Simulation summary

silicon nitride wet-etch step in which aqueous HF with H3PO4 breaks the Si-N bond of the model cluster Si(NH2)3-N(SiH3)2, 1 M pre-complexed etchant, +3 explicit H2O, associative route by PBE0-D3(BJ)/SMD//B3LYP-D4 (remark: this method missed its lab check) -> Gibbs energy of the eighth transition state relative to the separated reactants (Si-F forms, 25 °C) -44.4 kJ/mol, Gibbs energy of the eighth intermediate relative to the separated reactants (adduct, 25 °C) -129.8 kJ/mol, Gibbs energy of the ninth transition state relative to the separated reactants (H transfer, 25 °C) -80.2 kJ/mol, Gibbs energy of the ninth intermediate relative to the separated reactants (adduct, 25 °C) -83.9 kJ/mol, Gibbs energy of the tenth transition state relative to the separated reactants (Si-N breaks, 25 °C) -66.6 kJ/mol
the aqueous oxidation of the Ge-Si bond of Ge(OH)3-SiH3 (a cluster model of SiGe) by peracetic acid with HF, 3 further explicit waters, etchant at 1 mol/L, its parts already together, multistep oxidation by PBE0-D3(BJ)/SMD//B3LYP-D4 (remark: this method missed its lab check; the vibrations don't confirm a saddle) -> Gibbs energy of the eighth transition state relative to the separated reactants (H transfer, 25 °C) 17.5 kJ/mol